Computed values

r2SCAN+rVV10 predicts that a short-circuited TiN(111)/Al0.67Sc0.33N(0001)/TiN(111) capacitor with a wurtzite film and Ti-terminated electrodes (8 cation planes thick, ordered alloy with zigzag chains of the rarer cation, rock-salt TiN strained to fit the film, abrupt single-domain model, with Pt in place of the metal of the electrode's first plane at its top interface, polarized away from the top interface) (remark: the same calculation in HSE06 missed its lab check; the electrode is strained by up to 5.6%; an electrode reconstructed) has an electron barrier height for polarization directed away from the interface of 1.70 eV, an n-type Schottky barrier with polarisation pointing towards the interface of 1.73 eV, a hole Schottky barrier height with polarization pointing away from the interface of 1.62 eV and a hole Schottky barrier height with polarization pointing toward the interface of 1.59 eV. TASK on r2SCAN+rVV10 geometries gives a shorted capacitor of polar (Pca21) Hf0.5Zr0.5O2 (111) between Ru(0001) electrodes (6 cation planes thick, ordered alloy, hcp Ru strained to fit the film, abrupt single-domain model, polarization counted from cubic fluorite, with Al in place of the metal of the electrode's first plane at its top interface, polarized toward the top interface) (remark: the same calculation in HSE06 missed its lab check) an electron barrier height for polarization directed away from the interface of 2.08 eV, an n-type Schottky barrier with polarisation pointing towards the interface of 1.75 eV, a hole Schottky barrier height with polarization pointing away from the interface of 3.22 eV and a hole Schottky barrier height with polarization pointing toward the interface of 3.56 eV. PBEsol on r2SCAN+rVV10 geometries predicts that a short-circuited capacitor of monoclinic P21/c Hf0.5Zr0.5O2 (001) between N-terminated TiN(111) electrodes (8 cation planes thick, ordered alloy, clamped to the polar phase's lattice, twofold axis a along the polar phase's long axis, rock-salt TiN strained to fit the film, abrupt single-domain model) (remark: the same calculation in HSE06 missed its lab check; an electrode reconstructed) has an electron injection barrier (average of top and bottom contacts) of 1.64 eV and a valence band offset to the electrode Fermi level, averaged over both interfaces of 2.13 eV. LDA on r2SCAN+rVV10 geometries gives a short-circuited metal-insulator-metal stack (metal: Pt(111), insulator: wurtzite Al0.67Sc0.33N(0001)) (8 cation planes thick, ordered alloy with zigzag chains of the rarer cation, fcc Pt strained to fit the film, abrupt single-domain model, with 1 N removed and 1 O added for each outermost cation at its top interface, polarized away from the top interface) (remark: the same calculation in HSE06 missed its lab check) an electron barrier height for polarization directed away from the interface of 1.47 eV, an n-type Schottky barrier with polarisation pointing towards the interface of 1.82 eV, a hole Schottky barrier height with polarization pointing away from the interface of 1.38 eV and a hole Schottky barrier height with polarization pointing toward the interface of 1.03 eV. PBEsol with a finer k-mesh on r2SCAN+rVV10 geometries gives the Pt(111)/Pca2_1-Hf0.5Zr0.5O2(111)/Pt(111) junction in short circuit (6 cation planes thick, ordered alloy, fcc Pt strained to fit the film, abrupt single-domain model, polarization counted from cubic fluorite, with 1/2 O added and 1/2 H added for each outermost cation at its top interface, polarized away from the top interface) (remark: the same calculation in HSE06 missed its lab check; an electrode reconstructed) an electron barrier height for polarization directed away from the interface of 2.59 eV, an n-type Schottky barrier with polarisation pointing towards the interface of 2.09 eV, a hole Schottky barrier height with polarization pointing away from the interface of 1.42 eV and a hole Schottky barrier height with polarization pointing toward the interface of 1.92 eV. PBEsol with a finer k-mesh on r2SCAN+rVV10 geometries predicts that a shorted FeCAP made of (001)-oriented Pca21 Hf0.5Zr0.5O2 and Mo(110) electrodes (8 cation planes thick, ordered alloy, bcc Mo strained to fit the film, abrupt single-domain model, polarization counted from cubic fluorite, with V in place of all the outermost cations and 1/2 O added for each outermost cation at its top interface, polarized away from the top interface) (remark: the same calculation in HSE06 missed its lab check; sensitive to spin) has an electron barrier height for polarization directed away from the interface of 1.89 eV, an n-type Schottky barrier with polarisation pointing towards the interface of 1.23 eV, a hole Schottky barrier height with polarization pointing away from the interface of 2.17 eV and a hole Schottky barrier height with polarization pointing toward the interface of 2.83 eV. PBEsol with a finer k-mesh on r2SCAN+rVV10 geometries gives a zero-bias junction of FE Hf0.5Zr0.5O2(001) (Pca2_1) with Ta-terminated TaN(111) on both sides (8 cation planes thick, ordered alloy, rock-salt TaN strained to fit the film, abrupt single-domain model, polarization counted from cubic fluorite, with 1 O removed for each outermost cation at its top interface, polarized toward the top interface) (remark: the same calculation in HSE06 missed its lab check; an electrode reconstructed) an electron barrier height for polarization directed away from the interface of 0.75 eV, an n-type Schottky barrier with polarisation pointing towards the interface of 0.42 eV, a hole Schottky barrier height with polarization pointing away from the interface of 3.27 eV and a hole Schottky barrier height with polarization pointing toward the interface of 3.60 eV.